DFT results

[DD-RSH-CAM] rhombohedral Ga1 In1 O4 Zn1 [R3m], Bi substitutional on In: shortest Bi–O separation, defect charge +2 = 2.09 Å, bismuth displacement from the lattice site in the +2 charge state = 0.02 Å, shortest Bi–O separation, defect charge 0 = 2.32 Å, bismuth displacement from the lattice site in the 0 charge state = 0.01 Å
[HSE06 hybrid DFT] wurtzite ZnO [P63mc], Bi on Zn's site: shortest Bi–O separation, defect charge +1 = 2.17 Å, bismuth displacement from the lattice site in the +1 charge state = 0.05 Å
[r2SCAN meta-GGA] orthorhombic Hf1 O2 [Pca2_1], Bi substitutional on Hf: shortest Bi–O separation, defect charge +1 = 2.08 Å, bismuth displacement from the lattice site in the +1 charge state = 0.04 Å
[r2SCAN meta-GGA] HfZrO4 [P-1], Bi on Hf's site, an ordered alloy: shortest Bi–O separation, defect charge +1 = 2.08 Å, bismuth displacement from the lattice site in the +1 charge state = 0.03 Å